Calculated properties

Formula	Symmetry	Functional	Remark	Result	experimental value
monoclinic Zn₂CoPoO₆	C2/c, #15	DFT-HSE06	-	computed least direct gap 0.69 eV	-
orthorhombic NaPSe₄	Ama2, #40	DFT-HSE06	-	computed least direct gap 0.86 eV; computed band gap with spin-orbit coupling 0.78 eV	-
TmTiO3Cl	C2/m	DFT-r2SCAN	4f levels left out	computed least direct gap 3.70 eV	-
trigonal MnInMoF₆	P3̄1c, #163	DFT-HSE06	-	computed least direct gap 4.01 eV	-
orthorhombic Cs₂NaLiTe₂	Ibam, #72	DFT-HSE06	-	computed least direct gap 3.11 eV; computed band gap with spin-orbit coupling 2.74 eV; computed least direct gap with spin-orbit coupling 2.85 eV	-
monoclinic C₆H₄CuN₆O₂	P2₁/m, #11	DFT-HSE06	-	computed least direct gap 3.96 eV	-
trigonal NaTlTeCl₆	P3̄1c, #163	r2SCAN+rVV10	-	computed least direct gap 2.63 eV; computed band gap with spin-orbit coupling 2.17 eV	-
monoclinic CsAsSe₃	P2₁, #4	r2SCAN+rVV10	-	computed least direct gap 1.58 eV	-
orthorhombic Na₃NiH₅	Cmcm, #63	DFT-HSE06	-	computed least direct gap 2.10 eV; computed band gap with spin-orbit coupling 1.62 eV	-
orthorhombic Rb₃AuSn₄	Pmmn, #59	DFT-HSE06	-	computed least direct gap 1.22 eV; computed band gap with spin-orbit coupling 0.95 eV; computed least direct gap with spin-orbit coupling 1.12 eV	-
monoclinic Rb₅KH₆	C2/m, #12	DFT-HSE06	-	computed least direct gap 3.97 eV; computed band gap with spin-orbit coupling 3.97 eV	-
rhombohedral Tl₂HgNpBr₆	R3, #146	DFT-HSE06	-	computed least direct gap 2.28 eV	-
monoclinic K₂TlMoF₆	P2₁/c, #14	DFT-HSE06	-	computed least direct gap 3.81 eV	-
Rb2BrClF8	Immm	DFT-r2SCAN	-	computed least direct gap 3.71 eV	-
monoclinic PbSnV₂O₈	C2/m, #12	DFT-r2SCAN	-	computed least direct gap 3.33 eV; computed band gap with spin-orbit coupling 3.22 eV	-
tetragonal BaLaMgRuO₆	I4̄, #82	DFT-r2SCAN	-	computed least direct gap 1.34 eV	-
K2InCl3	Pmmn	DFT-HSE06	-	computed least direct gap 3.83 eV; computed band gap with spin-orbit coupling 3.79 eV	-
rhombohedral HgIn₂NpBr₆	R3, #146	DFT-HSE06	-	computed least direct gap 1.54 eV	-
monoclinic TlCrAsO₆	C2, #5	DFT-HSE06	-	computed least direct gap 1.95 eV; computed band gap with spin-orbit coupling 1.95 eV	-
tetragonal Nb₂NiOsSn₂	I4̄2d, #122	DFT-r2SCAN	-	computed least direct gap 0.69 eV; computed band gap with spin-orbit coupling 0.36 eV	-
rhombohedral RbNa₂PuI₆	R3, #146	DFT-HSE06	-	computed least direct gap 2.93 eV	-
ZnIn2Te4	I-42m	DFT-HSE06	-	computed least direct gap 1.45 eV; computed band gap with spin-orbit coupling 1.14 eV; computed least direct gap with spin-orbit coupling 1.14 eV	ZnIn2Te4 (I-4): smallest direct gap = 1.87 eV (reflectivity); ZnIn2Te4 (phase not stated): band gap = 1.41 eV (85 K, indirect, unpolarized, reflection)
orthorhombic C₈H₄ClF₃N₄	P2₁2₁2₁, #19	r2SCAN+rVV10	-	computed least direct gap 3.69 eV	-
triclinic BiCu₂VO₆	P1̄, #2	DFT-HSE06	-	computed least direct gap 3.46 eV; computed band gap with spin-orbit coupling 3.36 eV	-
monoclinic RbLaSiSe₄	P2₁, #4	DFT-HSE06	-	computed least direct gap 3.17 eV; computed band gap with spin-orbit coupling 2.99 eV	-
RbK2SbCl6	R3	r2SCAN+rVV10	-	computed least direct gap 3.95 eV; computed band gap with spin-orbit coupling 3.69 eV	-
monoclinic NaAlUO₅	C2/c, #15	DFT-r2SCAN	-	computed least direct gap 2.29 eV; computed band gap with spin-orbit coupling 1.95 eV	-
trigonal LiMgCrF₆	P3̄1c, #163	DFT-HSE06	-	computed least direct gap 5.97 eV	-
Sr2CaAlO4F	Fmmm	DFT-HSE06	-	computed least direct gap 6.49 eV; computed band gap with spin-orbit coupling 6.10 eV	-
orthorhombic Lu₃TaO₇	Pnma, #62	DFT-HSE06	-	computed least direct gap 5.15 eV; computed band gap with spin-orbit coupling 5.11 eV; computed least direct gap with spin-orbit coupling 5.11 eV	-
trigonal CsPbScI₆	P312, #149	DFT-HSE06	-	computed least direct gap 3.47 eV; computed band gap with spin-orbit coupling 2.95 eV; computed least direct gap with spin-orbit coupling 2.95 eV	-
hexagonal Sc₂(TeO₃)₃	P6₃/m, #176	DFT-HSE06	-	computed least direct gap 5.20 eV; computed band gap with spin-orbit coupling 5.18 eV; computed least direct gap with spin-orbit coupling 5.18 eV	-